{"compound": "Ru₃Ti₂Y (110) surface", "space_group": "No. 123", "system": "8.8 Å slab", "method": "MS-PBEl", "work function [eV]": 3.9}
{"compound": "BiCoZr₃ (001) surface", "space_group": "No. 11", "system": "13.9 Å slab", "method": "hybrid DFT (HSE06)", "work function [eV]": 3.3}